First-principles data

Calculations on Sr5Bi3O (space group I4/mcm) with r2SCAN+rVV10 yield an energy of the lowest non-ferromagnetic order relative to the ferromagnetic state of -7 meV per magnetic atom.

Calculations on the iron rhodium silicide FeRh4Si2 (space group R-3m) with r²SCAN (remark: the magnetic order is undecided) yield an energy of the lowest non-ferromagnetic order relative to the ferromagnetic state of 4 meV per magnetic atom.